Calculated properties

## alpha-gallium(III) nitride, (Mn_Ga–V_Ga) defect complex, charge +2, spin 5/2, about Cs symmetry, nucleus: Ga with 4 N at 1.93 to 1.94 Å, 5.57 Å from the atom with the most spin, mean of 2 alike
HSE06 hybrid DFT results
remark: a state with opposed spins is lower; the ground state is unsure; the isotropic part lacks core polarization
gallium-69 contact hyperfine constant: -21.0 MHz
Ga-69 dipolar hyperfine constant A_dip (A∥ = A_iso + 2A_dip): -0.23 MHz